Simulation summary

Mn2Au4Pd3 (space group C2/m) by PBEsol+DMFT (remark: not the ground state) => largest lasting moment of a d shell in the paramagnet 4.048 μB, largest instantaneous moment of a d shell 4.124 μB